First-principles data

Formula  Symmetry  Functional  Result
LaGdN2  R-3m  r2SCAN meta-GGA  theoretical direct band gap 0.47 eV
MnPaPu2O8  P-1  HSE06 hybrid DFT  theoretical direct band gap 2.72 eV
SrLa2PtO6  P21/c  r2SCAN meta-GGA  theoretical direct band gap 2.65 eV; theoretical electronic band gap E_g with SOC included 2.45 eV
Sr3SF3  R-3  HSE06 hybrid DFT  theoretical direct band gap 1.81 eV; theoretical electronic band gap E_g with SOC included 1.54 eV